Simulation summary

Task: estimate the vdW-DF-C09 result for a 2D sheet of orthorhombic InSbSn2Te5 (space group Cmc2_1, #36) (1 layer) (remark: doubtful: it includes the strain energy of another functional's geometry).
Answer: formation energy -0.09 eV per atom